First-principles data

At the r2SCAN+rVV10 level, a surface Ru atom (bonded to 3 H and 9 Ru, and to Cl of the adsorbate; 0.1 Å above the adsorbate-free surface's top heavy atom) beside reacted Cl2 (split into 2 × Cl (on Ru)) on ruthenium (0001) bearing a complete H adlayer in the fcc positions (adsorbate coverage of 0.99 per nm²) (remark: other products may be lower) shows a shortest Ru-H bond distance of 1.89 Å, a longest Ru-H bond distance of 1.97 Å, a shortest Ru–Ru bond length of 2.67 Å, a longest Ru–Ru bond length of 2.75 Å and a distance from surface Ru to the bonded Cl atom of the adsorbate of 2.48 Å.